Calculated properties

* wurtzite ZnO, H_i center, charge +1, C3v symmetry, local vibrational mode: the 2nd highest of 3, a bend or wag of H across its bond to O, 2-fold degenerate: r²SCAN harmonic frequency 626 cm-1, harmonic frequency from the reduced set of displacements used to compare functionals 629 cm-1